Simulation summary

Task: estimate the r2SCAN+rVV10 result for antipolar orthorhombic (Pbca) Hf0.5Zr0.5O2 with Sr on 3.12% of the cation sites and compensating vacancies on 1.56% of the O sites (stress-free, one quasi-random Zr16Hf15SrO63 cell).
Answer: effective coordination number of strontium 6.3, mean interatomic distance from Sr to its bonded neighbors 2.454 angstrom, effective coordination number of hafnium 6.7, mean interatomic distance from Hf to its bonded neighbors 2.128 angstrom, effective coordination number of zirconium 6.7 and mean interatomic distance from Zr to its bonded neighbors 2.146 angstrom

Task: estimate the DFT-HSE06 result for an O vacancy with 2 N in place of 2 O beside it near the interface of amorphous HfO2 on amorphous In2O3 (0.6 Å into the amorphous In2O3 from interface 1) (remark: one site in one model).
Answer: M_tot (spin) for charge state 0 0.00 μB